Q: What does r2SCAN give for layered perovskite Sr₂IrO₄?
A: The reflectivity at 450 nm is 25 %, the reflectivity at 550 nm is 23 %, the reflectivity at 633 nm is 19 % and the reflectivity at 650 nm is 18 %.

Task: estimate the r2SCAN result for monoclinic Ba₂Cu₃ZnF₁₄ (C2/c, monoclinic).
Answer: barium 5p occupation number per atom 6.0, barycentre of the filled part of the Ba 5p band referenced to the valence band edge Ev -10.28 eV, copper 3d occupation number per atom 8.8, barycentre of the filled part of the Cu 3d band referenced to the valence band edge Ev -3.72 eV, zinc 3d occupation number per atom 10 and barycentre of the filled part of the Zn 3d band referenced to the valence band edge Ev -4.48 eV

Q: What does r2SCAN+rVV10 give for monoclinic La₆P₂Te₃Se (C2/m, monoclinic)?
A: The average volume per atom is 30.6 Å^3/atom.

Q: What does r2SCAN give for tetragonal K₂AgMgF₆ (P4/mmm, tetragonal)?
A: The hole effective mass mh* in the (001) plane is 1.6 mₑ and the hole effective mass along c is 23 mₑ.